First-principles data

compound  space group  case  theory  result
C8H4As2  P2_1/c  -  LDA  computed Eg (direct) 1.702 eV
Na4GaCl5  C2/m  -  GW (G₀W₀@r2SCAN)  computed Eg (direct) 6.151 eV
CaTe  R-3m  -  HSE06+D3(BJ)  computed Eg (direct) 2.990 eV; mh* (harmonic average over directions) 0.543 m0
S7SeTi2Zr2  P3m1  in the unit cell of Hf2Zr2S7Se  HSE03  computed Eg (direct) 0.726 eV; 50th-percentile optical transition energy 3.646 eV